At the HSE06 level, the (10-10) surface of Ca2MgRh3 (P63/mmc) (14.2 Å film) shows a WF of 2.86 eV.